Calculated properties

Formula  Symmetry  Case  Functional  Remark  Result
ZrCd2  Fd-3m  -  LDA  doubtful  density of electronic states g(E) within roughly 0.4 eV on either side of the Fermi level 1.057 states/eV per atom
TaNbMo2Se8  -  nanosheet  PBE  doubtful  density of electronic states g(E) within roughly 0.4 eV on either side of the Fermi level 0.527 states/eV per atom
Ti4NiAl11  P4mm, no. 99  -  r2SCAN  -  density of electronic states g(E) within roughly 0.4 eV on either side of the Fermi level 0.423 states/eV per atom; spin polarization P close to the Fermi level -3.32 %; maximum atom-resolved spin moment 0.613 Bohr magnetons
W3VS8  P-6m2, no. 187  -  r2SCAN+rVV10  -  density of electronic states g(E) within roughly 0.4 eV on either side of the Fermi level 0.104 states/eV per atom; spin polarization P close to the Fermi level -40.24 %; maximum atom-resolved spin moment 0.967 Bohr magnetons